{"compound": "Ba-substituted Ruddlesden-Popper Sr3Ti2O7 (4 Ba on Sr sites per 2 f.u.)", "system": "lowest-energy arrangement found, stress-free, space group I4/mmm, axes of the ideal Ruddlesden-Popper cell with a ≤ b", "method": "DFT-LDA", "remark": "the same calculation in r2SCAN+rVV10 missed its lab check; functionals disagree on whether it's polar", "soft-mode share of the ionic permittivity along a": 0.96, "soft-mode share of the ionic permittivity along b": 0.96}
{"compound": "BaTiO3 perovskite", "system": "(111) film clamped to the lattice of SrRuO3, space group R3m, pseudocubic axes a ≤ b ≤ c", "method": "GGA-PBEsol", "remark": "the same calculation in r2SCAN+rVV10 missed its lab check; the cell is polar, so this may be a frozen ferroelectric's response; r2SCAN+rVV10 missed a lab check of how strain shifts anatase's soft mode", "soft-mode share of the ionic permittivity along a": 0.70, "soft-mode share of the ionic permittivity along b": 0.70}
{"compound": "Ruddlesden-Popper Sr4Ti3O10", "system": "(001) film at 0% biaxial strain, space group Cmce, the ideal Ruddlesden-Popper cell's axes a ≤ b", "method": "DFT-LDA", "remark": "the same calculation in r2SCAN+rVV10 missed its lab check; r2SCAN+rVV10 missed a lab check of how strain shifts anatase's soft mode", "soft-mode share of the ionic permittivity along a": 0.38, "soft-mode share of the ionic permittivity along b": 0.38}